Computed values

transition-state theory with Eckart tunneling on ωB97M-V//ωB97X-D3(BJ) gives the gas-phase oxidative addition of SiH₂Cl₂ to [Ir(acac)(cod)] to give [IrH(SiHCl₂)(acac)(cod)] (acac: acetylacetonate, cod: 1,5-cyclooctadiene) (remark: this method missed its lab check on rates; overstated, as the saddle lies below the reactants; may be far slower at low pressure) a log10 k at 100 °C (high-pressure limit, k in cm³ molecule⁻¹ s⁻¹) of -16.5, a log10 k at 200 °C (high-pressure limit, k in cm³ molecule⁻¹ s⁻¹) of -16.4, a log10 k at 300 °C (high-pressure limit, k in cm³ molecule⁻¹ s⁻¹) of -16.3 and a log10 k at 400 °C (high-pressure limit, k in cm³ molecule⁻¹ s⁻¹) of -16.2.